Calculated properties

compound  case  functional  remark  result
amorphous InGaZnO4 with a low mass density of 5.53 g cm⁻³  Ga atom (bonded to 4 O; 2.96 Å from the defect) at an O vacancy (charge +2; the missing O was bonded to 2 In, 1 Ga and 1 Zn; nearest metals Zn at 2.2 Å, In at 2.5 Å, In at 2.6 Å, Ga at 3.0 Å and Ga at 3.3 Å)  HSE06 on r²SCAN geometries  such values missed their lab check; a learned potential made the glass; includes a lasting rearrangement of the glass; the sign means little, as η is near 1  gallium-71 quadrupolar coupling C_Q 13.1 MHz
substrate-free film of 6 cation layers cut parallel to (0001) from a wurtzite-type AlN crystal (P63mc)  2×2 cell, with 3 × (NH2⁻ added on the positive face and H⁺ added on the negative face) per 33 Å² cell  one-shot HSE06 on r²SCAN+rVV10 orbitals and geometries  not checked against measurements; sensitive to the arrangement of H; the k-mesh can miss a band edge  bulk-referenced electron affinity (positive polarization face) 0.78 eV; depth of the bulk conduction band minimum below the vacuum level of the negative polar face -0.78 eV
monoclinic HfO2  As substitutional on O, charge 0, spin 1/2, on the O site with 3 Hf at a mean 2.08 Å, about C1 symmetry, nucleus: O with 3 Hf at 2.07 to 2.21 Å, 2.59 Å from the atom with the most spin  DD-PBE0 on HSE06 geometries  this charge is never the stable one  ¹⁷O Fermi contact term -17.8 MHz; A_dip(¹⁷O) (A∥ = A_iso + 2A_dip) -7.27 MHz; net unpaired spin inside the atomic Voronoi polyhedron 0.046 electrons
H-covered Ru(0001) (θ = 1 ML, fcc sites)  S atom (in CHOS; bonded to C, and to 3 Ru of the surface) of reacted COS (turned into CHOS (with H from the slab, on Ru)), coverage 0.99 per nm²  r²SCAN ΔSCF on r²SCAN+rVV10 geometries  not checked against measurements; other products may be lower  S 2p3/2 binding energy plus the adsorbate-free surface's work function minus the 2p3/2 binding energy of S bonded to C in gaseous COS -3.48 eV; initial-state part of BE(S 2p3/2) + Φ(adsorbate-free surface) − BE(2p3/2 of C-bonded S in COS gas) 0.61 eV; final-state contribution to the S 2p3/2 core-level shift relative to S bonded to C in gas-phase COS, with the work function of the adsorbate-free surface added -4.09 eV